DFT results

ωB97M-V/C-PCM//B3LYP-D4 predicts that solution-phase (water) cleavage of Si-H in cluster SiH(GeH3)2-H representing SiGe, by H2O aided by H3PO4 (3 additional explicit water molecules, 1 M etchant, direct pathway without adduct formation) (remark: this method missed its lab check; the change with temperature is unreliable) has a log₁₀(k_TST/s⁻¹) per bond (80 °C, [etchant] = 1 M) of -10.8 and a log₁₀(k_TST/s⁻¹) per bond (160 °C, [etchant] = 1 M) of -8.2.